With r²SCAN, we obtain for PbIn2O5 in Pnma a volumetric mass density of 8.14 g/cc, an energy relative to competing phases of 118 meV per atom and an energy of cohesion of 4.13 eV atom⁻¹.

With r2SCAN+D4, we obtain for BiLaO$_{2}$I$_{2}$ in No. 99 a volumetric mass density of 6.79 g/cc and an energy relative to competing phases of 21 meV per atom.